Formula & Symmetry & Functional & Directional harmonic mean hole mass ⟨1/m$_{h}$*⟩⁻¹ [m₀] \\
\hline
In3Al2P5 & R3m & DFT (LDA) & 0.225 \\